Simulation summary

Q: What does DFT (r2SCAN) give for tetragonal InZrHfSc [P4/nmm]?
A: The absolute value of the spin moment μS at the Sc site (SOC included) is 0.16 μB.

Q: What does r²SCAN+rVV10 give for La4As2PTe [P2/m]?
A: The average Bader charge of La is 1.64 e, the average Bader charge of As is -1.73 e, the average Bader charge of P is -1.79 e and the average Bader charge of Te is -1.32 e.

Q: What does DFT (r2SCAN) give for rhombohedral InTaTi6 [R-3m]?
A: The absolute value of the spin moment μS at the Ta site (SOC included) is 0.51 μB and the net spin magnetic moment including spin–orbit interaction is 5.52 μB per formula unit.

Q: What does DFT (r2SCAN) give for orthorhombic YPTe [Pnma]?
A: The n-type DOS effective mass is 0.95 m₀, the effective DOS Nc (T = 300 K) is 2.3e+19 cm⁻³, the ΔE to next CB is 0.00 eV, the effective mass (holes) is 0.76 m₀, the valence-band density-of-states effective mass is 2.9 m₀ and the effective density of states at the valence band edge at 300 K is 1.2e+20 cm⁻³.